Formula & Space group & System & Functional & Remark & E$_f$ [eV] \\
\hline
trigonal MgRhGa & P31m & neutral vacant gallium site, 27-atom supercell, referenced to the pure elements & r²SCAN & - & 1.83 \\
rhombohedral La$_5$Y$_3$Sb$_8$ & R$\bar{3}$m & neutral vacant lanthanum site (site 3 of 3), 32-atom supercell, referenced to the pure elements & PET-OMat-S (machine-learned potential) & - & 4.94 \\
tetragonal RhPdGa & I4mm & neutral rhodium-on-gallium antisite, 27-atom supercell, referenced to the pure elements & GGA-PBEsol & - & 2.20 \\
hexagonal Cu$_5$Si (pentacopper silicide) & P$\bar{6}$2m & neutral vacant copper site (next to 10 Cu and 2 Si), Si-rich limit, 36-atom supercell & vdW-DF2 & doubtful: it includes the strain energy of another functional's geometry & -0.09 \\